DFT results

r2SCAN gives W impurity in the Σ17 (410)/[001] symmetrical tilt grain boundary of fcc Cu (substituted for Cu where the boundary is most open, one solute atom per 0.79 nm² of grain boundary) (remark: this method missed its lab check) a segregation energy relative to a substitutional site in bulk Cu (negative = favorable segregation) of -0.70 eV.